Simulation summary

With r2SCAN, we obtain for Sr<sub>2</sub>Mg<sub>3</sub>Au<sub>4</sub>Al [#115] a reflectance at 450 nm of 69 %, a reflectance at 550 nm of 66 %, a reflectance at 633 nm of 70 % and a reflectance at 650 nm of 72 %.
Calculations on Ca2Pd2Al [Fdd2] with r2SCAN yield a reflectance at 450 nm of 49 %, a reflectance at 550 nm of 62 %, a reflectance at 633 nm of 69 % and a reflectance at 650 nm of 70 %.
Calculations on Sc<sub>2</sub>BiP [#166] with r2SCAN yield a reflectance at 450 nm of 49 %, a reflectance at 550 nm of 43 %, a reflectance at 633 nm of 40 % and a reflectance at 650 nm of 40 %.
Calculations on Ca<sub>6</sub>Ag<sub>5</sub>Sb [#71] with r2SCAN yield a reflectance at 450 nm of 51 %, a reflectance at 550 nm of 53 %, a reflectance at 633 nm of 54 % and a reflectance at 650 nm of 54 %.
Calculations on Sr2Zn5In [Cmcm] with r2SCAN yield a reflectance at 450 nm of 52 %, a reflectance at 550 nm of 66 %, a reflectance at 633 nm of 67 % and a reflectance at 650 nm of 66 %.
With r2SCAN, we obtain for CaLaZnAl [#216] a reflectance at 450 nm of 69 %, a reflectance at 550 nm of 65 %, a reflectance at 633 nm of 58 % and a reflectance at 650 nm of 57 %.
Calculations on CaRuZn<sub>3</sub> [#63] with r2SCAN yield a reflectance at 450 nm of 58 %, a reflectance at 550 nm of 57 %, a reflectance at 633 nm of 58 % and a reflectance at 650 nm of 59 %.
With r2SCAN, we obtain for Y<sub>2</sub>Cu<sub>5</sub>Zn<sub>12</sub> [#166] a reflectance at 450 nm of 45 %, a reflectance at 550 nm of 57 %, a reflectance at 633 nm of 71 % and a reflectance at 650 nm of 73 %.
Calculations on Zr<sub>6</sub>Zn<sub>5</sub>Sn [#71] with r2SCAN yield a reflectance at 450 nm of 49 %, a reflectance at 550 nm of 48 %, a reflectance at 633 nm of 51 % and a reflectance at 650 nm of 52 %.
Calculations on YNiPb [#62] with r2SCAN yield a reflectance at 450 nm of 43 %, a reflectance at 550 nm of 44 %, a reflectance at 633 nm of 46 % and a reflectance at 650 nm of 47 %.
Calculations on SrPt<sub>4</sub>Bi [#216] with r2SCAN yield a reflectance at 450 nm of 54 %, a reflectance at 550 nm of 50 %, a reflectance at 633 nm of 59 % and a reflectance at 650 nm of 60 %.
With r2SCAN, we obtain for MgIn6Sn [P4/mmm] a reflectance at 450 nm of 90 %, a reflectance at 550 nm of 90 %, a reflectance at 633 nm of 90 % and a reflectance at 650 nm of 89 %.